{"compound": "Si(110) terminated with 1 ML H (one per top Si atom) and carrying an extra 9.6 H/nm²", "system": "1.25 nm^2 surface supercell", "method": "r²SCAN+rVV10", "remark": "a rebuilt layer, which a real surface needn't reach", "mean net atomic charge (Bader) before modification, surface Si that gains 1 added H neighbors [e]": -0.01, "final-state mean Bader charge of surface silicon bonded to 1 added H [e]": 0.67}
{"compound": "surface obtained by adsorbing 9.3 HBr per nm² on the bare (111) face of bixbyite-structured Y2O3", "system": "1.94 nm^2 surface supercell", "method": "r²SCAN+rVV10", "remark": "a rebuilt layer, which a real surface needn't reach", "mean net atomic charge (Bader) before modification, surface Y that gains 1 added Br neighbors [e]": 2.20, "final-state mean Bader charge of surface yttrium bonded to 1 added Br [e]": 2.21, "mean Y–O back-bond length before modification, for back bonds that stay intact, surface Y bonded to 1 of the added Br [Å]": 2.287, "d_bb(Y–O), mean over intact back bonds, after modification, surface Y bonded to 1 added Br [Å]": 2.323}
{"compound": "initially bare Nb(110), after adsorbing 19.6 F per nm²", "system": "0.92 nm² cell", "method": "r²SCAN+rVV10", "remark": "a rebuilt layer, which a real surface needn't reach", "mean Bader charge of lifted surface Nb bonded to 6 F from the added atoms, before modification [e]": -0.10, "Bader charge after modification (mean), lifted surface Nb bonded to 6 added F [e]": 3.10}
{"compound": "initially unpassivated silver (111) surface with sulfur adsorbed to an areal density of 13.9 atoms/nm²", "system": "0.86 nm^2 surface supercell", "method": "r²SCAN+rVV10", "remark": "a rebuilt layer, which a real surface needn't reach", "mean net atomic charge (Bader) before modification, surface Ag that gains 2 added S neighbors [e]": 0.01, "final-state mean Bader charge of surface silver bonded to 2 added S [e]": 0.27, "initial mean bond distance to back-bonded Ag neighbors, intact bonds, for surface Ag that takes up 2 added S [Å]": 2.880, "final mean length of surviving Ag–Ag back bonds at surface Ag coordinated by 2 added S [Å]": 2.955}
{"compound": "clean p(2×2)-reconstructed Ge(100) surface with asymmetric (buckled) dimers after uptake of 7.8 I atoms/nm²", "system": "1.28 nm^2 surface supercell", "method": "r²SCAN+rVV10", "remark": "a rebuilt layer, which a real surface needn't reach", "mean net atomic charge (Bader) before modification, surface Ge that gains 1 added I neighbors [e]": -0.01, "final-state mean Bader charge of surface germanium bonded to 1 added I [e]": 0.19, "initial mean bond distance to back-bonded Ge neighbors, intact bonds, for surface Ge that takes up 1 added I [Å]": 2.486, "final mean length of surviving Ge–Ge back bonds at surface Ge coordinated by 1 added I [Å]": 2.484}
{"compound": "initially bare Pd(100), after adsorbing 13.2 Cl per nm²", "system": "1.21 nm² cell", "method": "r²SCAN+rVV10", "remark": "a rebuilt layer, which a real surface needn't reach; its electronic state is in doubt; r2SCAN+rVV10's magnetism here may be an artefact", "mean Bader charge of lifted surface Pd bonded to 4 Cl from the added atoms, before modification [e]": -0.03, "Bader charge after modification (mean), lifted surface Pd bonded to 4 added Cl [e]": 0.69, "average length of the intact Pd–Pd back bonds before surface modification, for a lifted surface Pd that binds 4 added Cl [Å]": 2.751, "bond length d_avg after modification (unbroken backbonds to Pd neighbors, lifted surface Pd coordinated to 4 added Cl) [Å]": 2.970}
{"compound": "initially unpassivated iridium (100) surface with fluorine adsorbed to an areal density of 13.6 atoms/nm²", "system": "1.18 nm^2 surface supercell", "method": "r²SCAN+rVV10", "mean net atomic charge (Bader) before modification, surface Ir that gains 1 added F neighbors [e]": -0.06, "final-state mean Bader charge of surface iridium bonded to 1 added F [e]": 0.44, "initial mean bond distance to back-bonded Ir neighbors, intact bonds, for surface Ir that takes up 1 added F [Å]": 2.673, "final mean length of surviving Ir–Ir back bonds at surface Ir coordinated by 1 added F [Å]": 2.681}